Calculated properties

r²SCAN run on HfSiO4 (I41/amd), Si on Hf's site next to interstitial H, charge +1 (remark: such values missed their lab check) finished: initial-state O 1s BE shift vs. pristine bulk (one atom, 1.6 Å from defect center) = 1.04 eV, initial-state O 1s BE shift vs. pristine bulk (one atom, 1.7 Å from defect center) = 1.28 eV, initial-state O 1s core-level binding-energy shift relative to the perfect crystal (single atom 2.1 Å from the defect center, lower value of the 2 inequivalent sites at that distance) = -0.23 eV, initial-state O 1s core-level binding energy shift relative to the pristine crystal for an atom 2.1 Å from the defect center (higher value of 2 inequivalent site types at that distance) = 0.88 eV, initial-state O 1s BE shift vs. pristine bulk (one atom, 2.3 Å from defect center) = 1.01 eV, initial-state O 1s BE shift vs. pristine bulk (one atom, 2.4 Å from defect center) = 1.26 eV
rev-vdW-DF2 run on Hf(CH3O)(MeCp)2(NH3) adsorbed on Hf/N-terminated HfN(100) (remark: this method missed its lab check) finished: ΔE_form, energy zero set by solid Hf and CH4, H2O, NH3 and H2 gases = 8.52 eV